Calculated properties

1. pair of bare Ru(0001) and, as its reference, amorphous SiO2 with 4.1 OH/nm², initial uptake of tricarbonyl(trimethylenemethane)ruthenium after the inhibitor benzotriazole (100 Pa; a layer with a one-molecule gap in each cell wherever it stays), P_prec = 10 Pa: transition-state theory on r2SCAN+rVV10 (no better than guessing on published processes) (remark: this method missed its lab check on sticking probabilities; first steps on ideal surfaces, not a film's selectivity; one patch of a glass that a learned potential made; the reference surface relaxed to a lower form; the slab has a lower form; this approach missed its lab check on selectivity; uptake on Ru(0001) may be too high; uptake on SiO2 may be too low) log10 of the uptake rate on Ru(0001) over that on SiO2 (150 °C) 7.6, log10 of the uptake rate on Ru(0001) over that on SiO2 (250 °C) 13.0